Calculated properties

compound; case; method; remark; result
the aqueous reaction HF + ZrF3(OSi(OH)3) → Si(OH)4 + ZrF4; undissociated molecules at 1 mol/L in pure water, no explicit solvent; ωB97M-V/SMD//B3LYP-D4; "checked against only a few measurements; the continuum hydrates HF too weakly"; "Gibbs energy of reaction at 25 °C -38.8 kJ/mol; electronic energy of reaction -25.9 kJ/mol"
the aqueous reaction H2O2 + H16Ge10O2 (SMILES [OH][Ge]1([OH])[GeH]2[GeH2][GeH]3[GeH2][GeH]([GeH2]2)[GeH2][GeH]1[GeH2]3) → H2O + H16Ge10O3 (SMILES [OH][Ge]1([OH])[O][GeH]2[GeH2][GeH]3[GeH2][GeH]([GeH2]2)[GeH2][GeH]1[GeH2]3); undissociated molecules at 1 mol/L in pure water, no explicit solvent; PBE0-D3(BJ)/SMD//B3LYP-D4; checked against only a few measurements; Gibbs energy of reaction at 25 °C -345.5 kJ/mol
conversion of CH₃C(O)OOH and SiF₃(SiF₃) to CH₃COOH and SiF₃(OSiF₃) in an aqueous medium; undissociated solutes at 1 mol L⁻¹ in pure water, no explicit solvent molecules; DLPNO-CCSD(T)/CBS//B3LYP-D4 plus ωB97M-V/SMD solvation; checked against only a few measurements; Gibbs energy of reaction at 25 °C -600.6 kJ/mol
conversion of Si(OH)(CH₃)₂(OSiH₃) and H₂O₂ to Si(OH)(CH₃)₂(OOH) and SiH₃(OH) in an aqueous medium; undissociated solutes at 1 mol L⁻¹ in pure water, no explicit solvent molecules; LC-ωPBE-D3(BJ)/SMD//B3LYP-D4; checked against only a few measurements; Gibbs energy of reaction at 25 °C 26.8 kJ/mol
the aqueous reaction NH2OH + SiH(SiH3)(OSiH3)2 → SiH(ONH2)(OSiH3)2 + SiH4; undissociated molecules at 1 mol/L in pure water, no explicit solvent; DLPNO-CCSD(T)/CBS//B3LYP-D4 plus ωB97M-V/SMD solvation; checked against only a few measurements; Gibbs energy of reaction at 25 °C -116.9 kJ/mol
conversion of H₂O and Zn(OH)(SeH)(H₂O)₂ to Zn(OH)₂(H₂O)₂ and SeH₂ in an aqueous medium; undissociated solutes at 1 mol L⁻¹ in pure water, no explicit solvent molecules; DLPNO-CCSD(T)/CBS//B3LYP-D4 plus ωB97M-V/SMD solvation; checked against only a few measurements; Gibbs energy of reaction at 25 °C 62.0 kJ/mol
conversion of H₂O₂ and Ge(OH)(GeH₃)₂(OGeH₃) to Ge(OH)(OOH)(GeH₃)₂ and GeH₃(OH) in an aqueous medium; undissociated solutes at 1 mol L⁻¹ in pure water, no explicit solvent molecules; DLPNO-CCSD(T)/CBS//B3LYP-D4 plus ωB97M-V/SMD solvation; checked against only a few measurements; Gibbs energy of reaction at 25 °C 1.5 kJ/mol
conversion of HF and ZrF₃(NH₂) to NH₃ and ZrF₄ in an aqueous medium; undissociated solutes at 1 mol L⁻¹ in pure water, no explicit solvent molecules; DLPNO-CCSD(T)/CBS//B3LYP-D4 plus ωB97M-V/SMD solvation; "checked against only a few measurements; the continuum hydrates HF too weakly"; Gibbs energy of reaction at 25 °C -113.5 kJ/mol